First-principles data

* BaInSn (space group P6<sub>3</sub>/mmc): DFT-r2SCAN interband ε2 (3 eV) 12, interband ε2 (5 eV) 5.4
* C10H14N2O6 (space group C2): r2SCAN+rVV10 shifted to the HSE06 gap refractive index at 589 nm (at 37° from c) 1.55, refractive index at 589 nm (along b) 1.72, refractive index at 589 nm (at 14° from a) 1.81